First-principles data

ZrF4 bulk (C2/c), etch reaction ZrF4(s) + 2 pyridine(g) → ZrF4(py)2(g) (py = pyridine) / HSE06-D3(BJ)//r²SCAN+rVV10 (remark: only r2SCAN+rVV10 has a lab check's verdict) / overall reaction energy per atom removed: 0.27 eV